First-principles data

According to r2SCAN+rVV10//rev-vdW-DF2, the reaction Ru(cymene)(chd)* → Ru(cyclo[C(C(CH3)2)CHCHC(CH3)CHCH])(chd)* + H* on Ru(0001) precovered with 5.7 NH per nm² (1.59 nm² cell, chd: 1,3-cyclohexadiene, cymene: p-cymene) (remark: the same calculation in rev-vdW-DF2 missed its lab check on clean surfaces' barriers; the barrier may be too high, as the path starts above the reactants' lowest state) has an energy barrier for the surface reaction from the adsorbed initial state of 0.62 eV.
According to RPBE//rev-vdW-DF2, the reaction MoO2(C2H5)Cl* → MoO2(C2H4)Cl* + H* on Mo(110) has an energy barrier for the surface reaction from the adsorbed initial state of 0.80 eV.
At the rev-vdW-DF2 level, the reaction Ir(EtCp)(cod)* → Ir(cyclo[C(CHCH3)CHCHCHCH])(cod)* + H* on Ir(211) (cod: 1,5-cyclooctadiene) (remark: this method missed its lab check) shows an energy barrier for the surface reaction from the adsorbed initial state of 0.73 eV and an apparent activation barrier, referenced to the gas-phase reactant of -3.62 eV.
According to optB88-vdW//rev-vdW-DF2, the reaction SiHOC(CF3)(CHC(CF3)(O))* → hfac* + SiH* on Rh(111) (hfac: hexafluoroacetylacetonate) (remark: the same calculation in rev-vdW-DF2 missed its lab check) has an energy barrier for the surface reaction from the adsorbed initial state of 0.62 eV.
At the RPBE//rev-vdW-DF2 level, the reaction Si2H6* → 2 SiH3* on Si-terminated C54-TiSi2(111) precovered with 3.7 N(CH3)2 per nm² (supercell area of 1.36 nm²) (remark: an adsorbed state may be short-lived; it may split as it lands; the layer rearranges into a higher form than its reference, and a lower one may exist; the reactant is unbound in this method, so this means little) shows an energy barrier for the surface reaction from the adsorbed initial state of 1.67 eV.
At the r2SCAN+rVV10//rev-vdW-DF2 level, the reaction Ti(CH3CH(CH3)O)(NH2)* → Ti(CH3CH(CH3)O)(NH)* + H* on N/Ti-terminated TiN(100) (remark: the same calculation in rev-vdW-DF2 missed its lab check; the barrier may be too low, as DFT didn't follow the whole path) shows an energy barrier for the surface reaction from the adsorbed initial state of 0.88 eV.
According to optB88-vdW//rev-vdW-DF2, CHOH(ads) → COH(ads) + H(ads) on hexagonal MoSi2(10-11) (Si termination) (remark: the same calculation in rev-vdW-DF2 missed its lab check; the barrier may be too low, as DFT didn't follow the whole path) has an energy barrier for the surface reaction from the adsorbed initial state of 0.79 eV.
At the RPBE//rev-vdW-DF2 level, *CH2N → *CH2 + *N over Co(0001) shows an energy barrier for the surface reaction from the adsorbed initial state of 1.49 eV.
At the rev-vdW-DF2 level, the reaction AlH(Me-amd)* → AlH* + Me-amd* on Al-terminated θ-CuAl2(001) (Me-amd: N,N'-dimethylacetamidinate) (remark: this method missed its lab check) shows an energy barrier for the surface reaction from the adsorbed initial state of 0.54 eV.
At the rev-vdW-DF2 level, *AlH2Cl → *AlH2 + *Cl over Cu(111) (remark: this method missed its lab check) shows an energy barrier for the surface reaction from the adsorbed initial state of 0.49 eV and an apparent activation barrier, referenced to the gas-phase reactant of -1.13 eV.